With DFT (r2SCAN), we obtain for Tm2ZnS4 [Pnma] a frequency of the highest phonon mode of 375 cm-1, a phonon band center of 190 cm-1, a first-moment Debye temperature of 364 K, a maximum phonon gap width Δω_max of 14 cm-1, a phonon zero-point energy EZP of 35.3 meV/atom and a constant-volume specific heat capacity at 298 K of 0.302 kJ/(kg K).
Calculations on CsFeF4 [P4/nmm] with r²SCAN+U (remark: has imaginary modes) yield a frequency of the highest phonon mode of 635 cm-1 and a highest Γ-point LO phonon wavenumber of 627 cm-1.
With DFT (r2SCAN), we obtain for Al3O3N [Pnma] a frequency of the highest phonon mode of 994 cm-1, a highest Γ-point LO phonon wavenumber of 994 cm-1, a phonon band center of 501 cm-1, a first-moment Debye temperature of 961 K, a maximum phonon gap width Δω_max of 0 cm-1 and a phonon zero-point energy EZP of 93.2 meV/atom.
With DFT (r2SCAN), we obtain for Ga3AlN4 [Pm] a frequency of the highest phonon mode of 798 cm-1, a highest Γ-point LO phonon wavenumber of 798 cm-1, a phonon band center of 448 cm-1, a first-moment Debye temperature of 860 K, a maximum phonon gap width Δω_max of 60 cm-1 and a phonon zero-point energy EZP of 83.3 meV/atom.
Calculations on Ba2VO(PO4)2 [C2/c] with r²SCAN+U yield a frequency of the highest phonon mode of 1141 cm-1, a highest Γ-point LO phonon wavenumber of 1135 cm-1, a phonon band center of 442 cm-1, a first-moment Debye temperature of 847 K, a maximum phonon gap width Δω_max of 253 cm-1 and a phonon zero-point energy EZP of 82.1 meV/atom.
Calculations on spinel CoMn2O4 with r²SCAN+U yield a frequency of the highest phonon mode of 689 cm-1, a highest Γ-point LO phonon wavenumber of 681 cm-1, a phonon band center of 363 cm-1, a first-moment Debye temperature of 697 K, a maximum phonon gap width Δω_max of 0 cm-1 and a phonon zero-point energy EZP of 67.5 meV/atom.
Calculations on BaPH [R3m] with DFT (r2SCAN) yield a frequency of the highest phonon mode of 2219 cm-1, a highest Γ-point LO phonon wavenumber of 2215 cm-1, a phonon band center of 436 cm-1, a first-moment Debye temperature of 835 K, a maximum phonon gap width Δω_max of 1683 cm-1 and a phonon zero-point energy EZP of 81.0 meV/atom.
With r²SCAN+rVV10, we obtain for ordered CdTe0.5S0.5 [I-42d] a frequency of the highest phonon mode of 288 cm-1, a highest Γ-point LO phonon wavenumber of 288 cm-1, a phonon band center of 137 cm-1, a first-moment Debye temperature of 262 K, a maximum phonon gap width Δω_max of 84 cm-1 and a phonon zero-point energy EZP of 25.4 meV/atom.
Calculations on Hf3ZrS8 [R-3m] with r²SCAN+rVV10 yield a frequency of the highest phonon mode of 341 cm-1, a phonon band center of 214 cm-1, a first-moment Debye temperature of 411 K, a maximum phonon gap width Δω_max of 0 cm-1, a phonon zero-point energy EZP of 39.9 meV/atom and a constant-volume specific heat capacity at 298 K of 0.306 kJ/(kg K).
With r²SCAN+rVV10, we obtain for Ga2S3 [Cmc21] a frequency of the highest phonon mode of 430 cm-1, a highest Γ-point LO phonon wavenumber of 430 cm-1, a phonon band center of 223 cm-1, a first-moment Debye temperature of 427 K, a maximum phonon gap width Δω_max of 25 cm-1 and a phonon zero-point energy EZP of 41.4 meV/atom. Measurements on Ga2S3 (γ, F-43m) find a zone-centre LO phonon of 10.8 THz (298 K, infrared reflectivity).
Calculations on Ba3Pt2O9 [R-3c] with DFT (r2SCAN) (remark: may be too low, without LO-TO splitting) yield a frequency of the highest phonon mode of 671 cm-1.
With r²SCAN+U, we obtain for Ba3CoTa2O9 [P-3m1] a frequency of the highest phonon mode of 823 cm-1, a phonon band center of 300 cm-1, a first-moment Debye temperature of 576 K, a maximum phonon gap width Δω_max of 52 cm-1, a phonon zero-point energy EZP of 55.8 meV/atom and a constant-volume specific heat capacity at 298 K of 0.313 kJ/(kg K).
Calculations on AgSbP2S6 [P-1] with r²SCAN+rVV10 yield a frequency of the highest phonon mode of 629 cm-1, a highest Γ-point LO phonon wavenumber of 629 cm-1, a phonon band center of 241 cm-1, a first-moment Debye temperature of 462 K, a maximum phonon gap width Δω_max of 50 cm-1 and a phonon zero-point energy EZP of 44.8 meV/atom.
Calculations on BaYCoMnO5 [Cm] with r²SCAN+U (remark: may be too low, without LO-TO splitting) yield a frequency of the highest phonon mode of 542 cm-1.
Calculations on La5Ni6In11 [Cmmm] with DFT (r2SCAN) yield a frequency of the highest phonon mode of 218 cm-1, a phonon band center of 116 cm-1, a first-moment Debye temperature of 223 K, a maximum phonon gap width Δω_max of 9 cm-1, a phonon zero-point energy EZP of 21.6 meV/atom and a constant-volume specific heat capacity at 298 K of 0.231 kJ/(kg K).
Calculations on AlIrBr6 [C2] with r²SCAN+rVV10 yield a frequency of the highest phonon mode of 333 cm-1, a highest Γ-point LO phonon wavenumber of 333 cm-1, a phonon band center of 157 cm-1, a first-moment Debye temperature of 301 K, a maximum phonon gap width Δω_max of 69 cm-1 and a phonon zero-point energy EZP of 29.2 meV/atom.
Calculations on Hf3Ge2 [P4/mbm] with DFT (r2SCAN) yield a frequency of the highest phonon mode of 244 cm-1, a phonon band center of 150 cm-1, a first-moment Debye temperature of 289 K, a maximum phonon gap width Δω_max of 35 cm-1, a phonon zero-point energy EZP of 28.0 meV/atom and a constant-volume specific heat capacity at 298 K of 0.174 kJ/(kg K).
With r²SCAN+rVV10, we obtain for Cu2MnGaTe4 [I-42m] a frequency of the highest phonon mode of 215 cm-1, a phonon band center of 130 cm-1, a first-moment Debye temperature of 250 K, a maximum phonon gap width Δω_max of 13 cm-1, a phonon zero-point energy EZP of 24.2 meV/atom and a constant-volume specific heat capacity at 298 K of 0.252 kJ/(kg K).
With DFT (r2SCAN), we obtain for Ti6CN2 [P42/mnm] a frequency of the highest phonon mode of 688 cm-1, a phonon band center of 362 cm-1, a first-moment Debye temperature of 695 K, a maximum phonon gap width Δω_max of 99 cm-1, a phonon zero-point energy EZP of 67.4 meV/atom and a constant-volume specific heat capacity at 298 K of 0.525 kJ/(kg K).
Calculations on SrFeAlO4 [I-4] with r²SCAN+U yield a frequency of the highest phonon mode of 842 cm-1, a highest Γ-point LO phonon wavenumber of 842 cm-1, a phonon band center of 371 cm-1, a first-moment Debye temperature of 712 K, a maximum phonon gap width Δω_max of 110 cm-1 and a phonon zero-point energy EZP of 69.0 meV/atom.
With DFT (r2SCAN), we obtain for Hf3N4 [C2/m] a frequency of the highest phonon mode of 783 cm-1, a phonon band center of 364 cm-1, a first-moment Debye temperature of 698 K, a maximum phonon gap width Δω_max of 0 cm-1, a phonon zero-point energy EZP of 67.6 meV/atom and a constant-volume specific heat capacity at 298 K of 0.222 kJ/(kg K).
With r²SCAN+rVV10, we obtain for trigonal Te [P3121] a frequency of the highest phonon mode of 149 cm-1, a phonon band center of 88 cm-1, a first-moment Debye temperature of 169 K, a maximum phonon gap width Δω_max of 21 cm-1, a phonon zero-point energy EZP of 16.4 meV/atom and a constant-volume specific heat capacity at 298 K of 0.192 kJ/(kg K). Measurements on Te (P3121) find a Debye temperature of 153 K (low-temperature value).
With r²SCAN+rVV10, we obtain for MgSb2S4 [C2/m] a frequency of the highest phonon mode of 360 cm-1, a highest Γ-point LO phonon wavenumber of 360 cm-1, a phonon band center of 194 cm-1, a first-moment Debye temperature of 371 K, a maximum phonon gap width Δω_max of 0 cm-1 and a phonon zero-point energy EZP of 36.0 meV/atom.
With DFT (r2SCAN), we obtain for PdSnF6 [P-31c] a frequency of the highest phonon mode of 618 cm-1, a phonon band center of 275 cm-1, a first-moment Debye temperature of 527 K, a maximum phonon gap width Δω_max of 114 cm-1, a phonon zero-point energy EZP of 51.1 meV/atom and a constant-volume specific heat capacity at 298 K of 0.494 kJ/(kg K).